Compound, Case, Functional, Remark, Energy relative to AbA BcB stacking [meV per unit cell], Interlayer spacing between the facing atomic planes [Å]
"WSSe bilayer, AbA AbA stacked, layers S-W-Se (lower) and Se-W-S (upper) counted from the bottom", "in-plane lattice strained -2% along both axes, site letters run upward, cations lowercase and anions uppercase", r²SCAN+rVV10, not checked against measurements, 58.29, 3.870